- Y,Ti-codoped polar orthorhombic (Pca2_1) HfO2 with Y on 6.25% and Ti on 3.12% of the cation sites and compensating vacancies on 1.56% of the O sites, relaxed lattice parameters and positions (zero stress), one Hf29Y2TiO63 SQS, no configurational averaging: hybrid DFT (HSE06) tr(ε^S)/3 (static, relative) 22.4, ε_11^S (static, a = long axis) 18.9, static dielectric tensor component ε_22 at constant strain 22.9, clamped static relative permittivity along the polar axis c 25.3